First-principles data

With r²SCAN, we obtain for Ga replacing Sn (Ga_Sn) in 2H-SnS2 (substituted fraction x = 1/9) (remark: doubtful) a calculated largest Eg near the Fermi energy of 1.326 eV. Experiment gives undoped SnS2 (P-3m1) a band gap of 2.2 eV (298 K, direct).

Calculations on a neutral Al-site vacancy (V_Al) in rhombohedral GaAlO3 [R32, no. 155] (40-atom supercell, referenced to the pure elements) with GGA-PBEsol yield an energy of formation of 12.22 eV.

Calculations on Mg5CdSeTe5 [Cm] with GGA-PBEsol yield a hole effective mass (harmonic mean over directions) of 0.463 m_e and an energy of mixing ΔE_mix (reference states: Cd6SeTe5 and Mg6SeTe5, both in space group Cm) of 3.791 meV per atom.

With RPBE, we obtain for a (0001) film of Ir2Ni (about 13 Å thick ({111} on the underlying cubic axes), with Rh for the outermost Ir) an electron work function of 4.99 eV.

With r²SCAN, we obtain for a nanosheet of rhombohedral Nb2CS2 [R-3m, no. 166] (3-layer slab) a calculated electronic band gap of 0.00 eV. Experimentally, bulk Nb2CS2 (MXene) has a band gap of 0 eV (a metal, no gap).

With GGA-PBEsol, we obtain for a neutral Cl vacancy in Cs2AgSbCl6 double perovskite [Fm-3m] (30-atom cell) a calculated largest Eg near the Fermi energy of 0.669 eV and a calculated energy separation between the highest filled and lowest empty states of 0.000 eV.

With LDA, we obtain for a neutral Ta-on-Mo antisite in TaMoN2 [P-6m2] (36-atom cell, from the pure elements) (remark: doubtful: it includes the strain energy of another functional's geometry) an energy of formation of -2.08 eV.

With PET-OMat-S+D3(BJ) (machine-learned potential), we obtain for monoclinic ScAlN2 [C2, no. 5] an incompressibility of 230 GPa.